Calculated properties

Within PBEsol at r2SCAN's lattice, Al(Hf)-Si(Hf) in m-HfO2 (charge -1, C1 symmetry, local vibrational mode: the highest of 3) (remark: its lab check passed, but had no case like this) is found to have a harmonic wavenumber of 866 cm-1.

Within transition-state theory on r2SCAN+rVV10, bis(cyclopentadienyl)dimethylhafnium adsorbed on a full inhibitor layer of butanethiol (bound by BuSH → C4H9* + S* + ½ H2; 2.7 per nm²) on clean (110) facet of W (at a gas pressure of 10 Pa, in a 1.48 nm² simulation cell) (remark: not checked against measurements; with estimated vibrations) is found to have a log10 of the equilibrium fractional coverage by the intact molecule, ignoring reactions (250 °C) of -7.3.